DFT results

Within AM05, orthorhombic CSiW₂ (space group Imm2, no. 44) (remark: doubtful: it includes the strain energy of another functional's geometry) is found to have an energy relative to the composition-weighted average of WC and WSi in their P6̄m2 forms of 400.7 meV/atom.